Simulation summary

GdPd2Si (100) (space group Pnma, No. 62), d_slab = 7.3 Å | HISS | D(E) averaged from about 0.2 eV below to about 0.2 eV above E_F 0.360 states/eV per atom | spin polarization around the Fermi energy 29.09 % | maximum local spin moment 7.171 μB
MgNiSi (010) (space group Pnma, No. 62), d_slab = 4.0 Å | r²SCAN | D(E) averaged from about 0.2 eV below to about 0.2 eV above E_F 0.465 states/eV per atom
CrIr (space group P-6m2, No. 187) | TM | D(E) averaged from about 0.2 eV below to about 0.2 eV above E_F 0.885 states/eV per atom | average Fermi velocity 4.080 10⁵ m/s
TiZn6 (space group R-3m, No. 166) | r²SCAN | D(E) averaged from about 0.2 eV below to about 0.2 eV above E_F 0.437 states/eV per atom